Computed values

gaseous W2Cl8O2 in the saturated vapor over solid WOCl4, chain structure, space group I4, 1 formula unit per primitive cell by PBE0-D4//rev-vdW-DF2 (remark: the same calculation in rev-vdW-DF2 missed its lab check on differences between like compounds; melting and decomposition are ignored) → mole fraction in the saturated vapor at a total pressure of 1 Torr 1.6e-05
beta-silicon nitride in P6<sub>3</sub>/m, no. 176, (H<sub>i</sub>–Al<sub>Si</sub>) defect complex, charge -1, spin 1/2, about Cs symmetry, nucleus: N with 2 Si at 1.70 Å and 1 Al at 1.84 Å, 2.37 Å from the atom with the most spin by DD-PBE0 on HSE06 geometries (remark: this charge is never the stable one) → ¹⁴N isotropic hyperfine coupling constant 8.63 MHz, nitrogen-14 anisotropic hyperfine parameter (A∥ − a)/2 3.72 MHz, net spin within the atom's Voronoi cell 0.062 electrons